Simulation summary

Calculations on the reaction O-H* + Si2H6 → O-SiH2(SiH3)* + H2 on amorphous SiO2 with 4.1 OH per nm² (1.45 nm² cell, gas at 10 Pa) with transition-state theory on optB88-vdW//r²SCAN+rVV10 (remark: r2SCAN+rVV10 missed its lab check on sticking probabilities; one patch of a glass that a learned potential made; the slab has a lower form) yield a log10 of the net rate per site in s⁻¹, ignoring competing reactions (150 °C) of -10.1, a log10 of the net rate per site in s⁻¹, ignoring competing reactions (250 °C) of -8.3, a log10 of the net rate per site in s⁻¹, ignoring competing reactions (350 °C) of -7.0 and a log10 of the net rate per site in s⁻¹, ignoring competing reactions (450 °C) of -6.1. Calculations on a Mo atom (in F5Mo; bonded to 5 F, and to Ir of the surface) of the adsorbed product of the step MoF6 → MoF5* + F* on clean Ir(111) (areal coverage of 0.98 per square nanometer) with PBEsol ΔSCF on r²SCAN+rVV10 geometries (remark: its lab check passed, but had no case like this; its calibration, in a metal, may not carry over; the product may have lower forms; less sure for a transition metal in a compound) yield a core-level Mo 3d5/2 binding energy (from the Fermi level, calibrated to one measured line) of 230.36 eV. With LAK on r²SCAN geometries, we obtain for an In atom (with a share of the trapped electrons; neighbours O at 2.14, 2.18, 2.19 and 2.19 Å; nearest metal Ga at 2.64 Å; 2.55 Å from the defect) at an O vacancy holding one H (charge -1; as H on metal; the missing O was bonded to 1 In, 1 Ga and 2 Zn; nearest metals Zn at 1.7 Å, Ga at 2.0 Å, Zn at 2.3 Å, In at 2.5 Å and Zn at 3.2 Å) in low-density a-InGaZnO₄ model with ρ = 4.75 g·cm⁻³ (remark: such values missed their lab check, which had only other elements; a learned potential made the glass; it may ionize in a larger cell; metals trap two of the electrons, and in HSE06 such forms are almost never as stable as charge +1) a quadrupole coupling C_Q of ¹¹⁵In of -238 MHz and a field-gradient asymmetry η of 0.50. Calculations on N₂H₄ adsorbed on the Rh(111) surface with 1.9 preadsorbed acetylacetonate ligands per nm² (1.57 nm² cell, acac: acetylacetonate) with optB88-vdW//rev-vdW-DF2 (remark: the same calculation in rev-vdW-DF2 missed its lab check on clean surfaces; the clean surface's cell may differ in width) yield a change in adsorption energy from the clean surface (positive if weaker) of -0.54 eV. With r²SCAN, we obtain for Ge-doped, O-deficient polar orthorhombic Pca2_1 Hf₀.₅Zr₀.₅O₂ with Ge on 3.12% of cation sites and uncompensated vacancies on 3.12% of O sites (fully relaxed at zero stress, one Zr₁₆Hf₁₅GeO₆₂ special quasirandom structure, uniform switching path that exchanges the polar and spacer layers) (remark: not checked against measurements; another path to the same state is lower) a switching barrier of 70.7 meV per formula unit. With rev-vdW-DF2//r²SCAN+rVV10, we obtain for MoO2Cl2 adsorbed on a full inhibitor layer of aniline (bound by aniline → C6H6N* + H*; 4.5 per nm²), less one molecule per cell, on bare C54-TiSi2(001) (1.57 nm² cell) (remark: not checked against measurements; the slab has a lower form) a molecular adsorption energy (negative if bound) of -1.05 eV. Calculations on a single Tl atom inserted into an amorphous SiCN:H network with 39 at.% H (mean over the most stable site of each cell) with r²SCAN (remark: not checked against measurements; the glass is a bond-switching model; a charge between them is left out, as it didn't stay on the guest; inside a band) yield a transition level above valence band (+3/+1) of -0.46 eV. Calculations on an O atom (of a hydroxyl; neighbours Zn at 2.04 Å (which has 5 O), Zn at 2.10 Å (4 O), In at 2.32 Å (6 O); H at 0.970 Å; 0.97 Å from the defect) at interstitial H (charge +1; as a hydroxyl; nearest metals Zn at 2.4 Å, Zn at 2.4 Å, Zn at 2.4 Å, In at 2.5 Å and In at 2.7 Å) in amorphous InZnO_x (In/Zn = 1/3) with HSE06 ΔSCF on r²SCAN geometries (remark: a learned potential made the glass; without the cell's charged background, about 0.2 eV higher per unit of positive charge) yield a core-level O 1s binding-energy shift (relative to its element's mean in the defect-free film) of 1.50 eV.